## Pt3NiAl4 (space group R3), +3% axial strain in the [11-20] direction
PBE results
density of states N(E) averaged over approximately EF ± 0.2 eV: 0.214 states/eV per atom
strain energy: 7.223 meV per atom
axial stress under uniaxial loading (tensile positive): 5.374 GPa